First-principles data

With vdW-DF3-opt1, we obtain for Cr₄Ga (space group I4/m) an average DOS within approximately ±0.2 eV of the Fermi level of 0.713 states/eV per atom.

With PET-OMAD-S (machine-learned potential), we obtain for TiSi₃C₄ (space group Amm2) a shear modulus (VRH average) of 105.6 GPa, a VRH-averaged elastic modulus E of 268.1 GPa, an isotropic Poisson ratio (VRH) of 0.270, a speed of sound (longitudinal, polycrystalline) of 9.937 km s⁻¹, a transverse wave speed cT in a polycrystalline solid of 5.580 km s⁻¹ and a θD^el of 830.5 K.

With PBEsol, we obtain for SrCdSi (space group P6₃/mmc) (remark: without LO-TO splitting) a highest-frequency Γ mode without LO–TO splitting of 277 cm^-1.

Calculations on In₂GaAs₂Bi (space group Cm) with PET-OMAD-S (machine-learned potential) yield a volume of 29 Å³ per atom.

Calculations on RbAu₂PTe₄ (space group I222) with rev-vdW-DF2 (remark: doubtful: it relaxed to a cell whose proportions differ from the given one's by over 8%) yield a volume of 34 Å³ per atom.

With r2SCAN, we obtain for MgLa₂HfO₆ (space group R3) (remark: doubtful) a hole conductivity effective mass (directional harmonic mean) of 1.102 m_e.

With PBEsol, we obtain for MnIrRhSn (space group Pmmm) (remark: not the ground state) an average DOS within approximately ±0.2 eV of the Fermi level of 0.651 states/eV per atom, an average band velocity magnitude at EF of 3.121 10⁵ m/s, a spin polarization P close to the Fermi level of 30.71 %, a shear modulus (VRH average) of 79.98 GPa, a VRH-averaged elastic modulus E of 212.5 GPa and a largest single-site spin moment (m_max) of 3.703 μB.

Calculations on KCuCl2 (space group I-42d) with PBEsol yield a hole conductivity effective mass (directional harmonic mean) of 1.714 m_e, a shear modulus (VRH average) of 8.35 GPa, a VRH-averaged elastic modulus E of 22.50 GPa, a C11 of 53.20 GPa and a C12 of 28.37 GPa.

With rMS-RPBEl, we obtain for VAgZn2 (space group P4/mmm) an average DOS within approximately ±0.2 eV of the Fermi level of 0.531 states/eV per atom and an average band velocity magnitude at EF of 4.313 10⁵ m/s.

Calculations on VSn₃ (space group I4/mmm) with PBEsol+SOC yield an average DOS within approximately ±0.2 eV of the Fermi level of 0.858 states/eV per atom and a maximum absolute m_orb over all atomic sites of 0.025 μB.

Calculations on Fe₄Pd₅ (space group I4/mmm) with PBEsol+SOC yield an average DOS within approximately ±0.2 eV of the Fermi level of 1.023 states/eV per atom, a largest single-site spin moment (m_max) of 2.877 μB and a maximum absolute m_orb over all atomic sites of 0.060 μB.

With PBEsol, we obtain for WPtRu (space group P4/nmm) (constrained to the WPtCu lattice) an intrinsic resistivity at 300 K of 18 μΩ cm.

With r2SCAN, we obtain for CoCu₂In₂ (space group P3m1) (at p = 16 GPa) a lattice parameter a of 3.997 Å, a c-axis lattice parameter of 5.274 Å, a mass density of 9.459 g/cm³ and an average nearest-neighbor distance ⟨dNN⟩ of 2.459 Å.

Calculations on BeZn₃Te₄ (space group P-4m2) (under biaxial strain of -2.4% in the (100) plane) with DD-RSH-CAM+SOC yield a calculated E_gap of 2.3 eV.

With PBEsol, we obtain for LaScOTe₂ (space group P4/nmm) (remark: doubtful) an average DOS within approximately ±0.4 eV of the Fermi level of 0.253 states/eV per atom.

With r2SCAN, we obtain for SrPt₃Ga₄ (space group P4/mmm) a volume of 19 Å³ per atom.